Q: What does LDA give for wurtzite GaN alloyed with Zn and Zr at 25% and 25% of the cation sites, respectively (stress-free, one quasi-random Ga24Zn12Zr12N48 cell, single domain) (remark: not checked against measurements)?
A: The stiffness matrix element C11 is 269 GPa, the stiffness matrix element C12 is 143 GPa, the stiffness matrix element C13 is 124 GPa, the stiffness matrix element C33 is 197 GPa and the stiffness matrix element C44 is 69 GPa.

Q: What does HSE06 on r²SCAN geometries give for an O atom (bonded to 1 In and 2 Ga; 3.50 Å from the defect) at interstitial H (charge -1; as a hydroxyl; nearest metals In at 2.5 Å, In at 2.6 Å, In at 2.6 Å, Ga at 2.9 Å and In at 3.0 Å) in In-Ga-Zn oxide (amorphous, 1:2:1 metal atomic ratio) (remark: such values missed their lab check; a learned potential made the glass; it may ionize in a larger cell; metals trap two of the electrons, and in HSE06 such forms are almost never as stable as charge +1; includes a lasting rearrangement of the glass)?
A: The oxygen-17 quadrupolar coupling C_Q is 6.09 MHz.

Task: estimate the RPBE result for a Ga dangling bond backed by two As atoms and one O atom near the Al₂O₃ interface with the cation-terminated (001) face of In₀.₅Ga₀.₅As (0.5 Å into the In0.5Ga0.5As from interface 2, the lower cation-terminated (001) face of In0.5Ga0.5As against Al2O3, total charge 0, reaction: Ga• + HCl → Ga-Cl + H) (remark: one path at one site in one model; the dangling bond's spin starts on another atom; the released atom ends up bonded, not free; the products have a lower arrangement; not checked against measurements).
Answer: FS energy referenced to the separated reactants, neutral dangling bond and gas-phase HCl 0.06 eV

Task: estimate the r²SCAN+rVV10 result for HfO₂:(Y,Ta) in the polar Pca2₁ phase, on 3.12% and 3.12% of cation sites respectively (stress-free, one quasi-random Hf30YTaO64 cell, single domain, axis 1 the long one and 3 along the polarization as counted from fluorite) (remark: not checked against measurements).
Answer: stiffness matrix element C44 98 GPa, stiffness matrix element C55 98 GPa and stiffness matrix element C66 140 GPa

Task: estimate the LDA + Landauer transport result for the bcc Mo Σ3 (111)[1-10] symmetric tilt GB with Mn at the boundary (substituting for Mo, 1.45 solute atoms per nm²) (remark: the same calculation in r2SCAN missed its lab check on pure metals' clean boundaries; what a magnetic solute adds depends strongly on the functional; the functionals differ on the solute's moment; may not be converged; its magnetic state is unsure).
Answer: RA_doped − RA_clean -0.001 fΩ m², RA 0.757 fΩ m², mean electron reflectance 49.0 % and specific Landauer conductance (per unit area) 0.6474 ×10¹⁵ S/m²

Q: What does r²SCAN-D4//ωB97X-D3(BJ) give for the gas-phase reaction SiCl3(CH2CH2CH3) + Si(OH)(OSiH3)3 → Si(OSiH3)3(OSiCl2(CH2CH2CH3)) + HCl (second reactant: a molecular model of a lone silanol; surface modeled: silica) (remark: not checked against measurements)?
A: The H(products) − H(reactants) at 298 K is -40.9 kJ mol⁻¹.

Task: estimate the PW6B95-D3(BJ)//ωB97X-D3(BJ) result for the oxidative addition reaction Ni(PF₃)₃ + HI → NiHI(PF₃)₃ in the gas phase (remark: the same calculation in ωB97M-V missed its lab check on transition metals' reaction enthalpies; the path may end in a higher isomer of the product).
Answer: H(products) − H(reactants) at 298 K -68.5 kJ mol⁻¹

Task: estimate the HSE06 on r²SCAN geometries result for a Ga atom (bonded to 4 O at 1.82 to 1.92 Å) in low-density amorphous InGaZnO₄ (5.24 g/cm³) (defect-free, quenched sample 7) (remark: such values missed their lab check; a learned potential made the glass).
Answer: ⁷¹Ga quadrupole coupling constant (C_Q) 15.4 MHz

Task: estimate the r²SCAN+rVV10 result for the reaction SiHCl(g) → SiHCl* (addition to dangling bonds; the Si atom bridges the two sites) at neighbouring atoms of two dimers in one row (bare Si and bare Si) on clean Si(001)-(2×1) (2.36 nm² cell) (remark: a state with two lone dangling bonds may have a lower, spin-polarized form).
Answer: zero-point vibrational energy (ZPVE) correction to the reaction energy of the product relative to the separated reactants 0.11 eV

Q: What does rev-vdW-DF2 give for Al in place of one Cu atom 4.1 Å below the Cu(111) surface?
A: The Al height above the topmost atoms of the clean surface is -4.13 Å, the Al offset from the lattice site is 0.01 Å, the closest aluminum–copper contact distance is 2.56 Å, the Bader charge on Al is 1.56 e and the largest atomic displacement in the host lattice is 0.02 Å.

Q: What does r²SCAN give for Ga₂O₃ (amorphous) (defect-free) (remark: such values missed their lab check; a learned potential made the glass)?
A: The per-sample mean magnitude of the ¹⁷O nuclear quadrupole coupling constant C_Q, averaged across 4 quenched samples is 5.08 MHz, the smallest site-averaged ¹⁷O C_Q magnitude among 4 quenched models is 4.98 MHz, the mean absolute ¹⁷O quadrupolar coupling constant C_Q (maximum of 4 quenched samples) is 5.18 MHz, the scatter (1σ) of the mean size of the quadrupole coupling C_Q of ¹⁷O (over 4 quenched samples) is 0.08 MHz, the mean size of the quadrupole coupling C_Q of ⁷¹Ga (mean over 4 quenched samples) is 16.4 MHz and the mean size of the quadrupole coupling C_Q of ⁷¹Ga (lowest of 4 quenched samples) is 16.0 MHz.

Task: estimate the HSE06+rVV10 on r²SCAN+rVV10 geometries result for single Nb atom on free-standing monolayer 1H-MoS₂ with one S of the top layer substituted by O (remark: the same calculation in r2SCAN+rVV10 missed its lab check).
Answer: ΔETS for atom permeation, referenced to the gas-phase atom -1.28 eV and energy at the through-sheet saddle point with respect to an adatom on the defect-free sheet 1.41 eV

Q: What does r²SCAN+rVV10 give for wurtzite GaN with Zn on 25% of the cation sites and Ti on 25% of the cation sites (stress-free, one quasi-random Ga24Zn12Ti12N48 cell) (remark: not checked against measurements)?
A: The longitudinal wave velocity along the c axis at constant electric displacement is 7.39 km/s.

Q: What does ωB97M-V//ωB97X-D3(BJ) give for CoCl(PH₃)⁺ formation from gaseous CoCl₂(PH₃)⁺ by neutral loss of Cl (remark: not checked against measurements; a ground state's spin is unsure)?
A: The 0 K dissociation energy is 1.77 eV.

Q: What does LAK on r²SCAN geometries give for SiGe (F-43m) with B on 3.12% of the Si sites (7.3×10²⁰ cm⁻³) (ordered alloy, periodic array of neutral dopants, at the undoped r2SCAN lattice, no spin-orbit coupling) (remark: not checked against measurements)?
A: The number of valence-band holes per acceptor is 1.

Task: estimate the ωB97M-V//ωB97X-D3(BJ) result for the gas-phase dissociation W(C2Me2)(CO)4 → W(C2Me2)(CO)3 + CO (C2Me2: 2-butyne) (remark: not checked against measurements).
Answer: BDE at 0 K 1.82 eV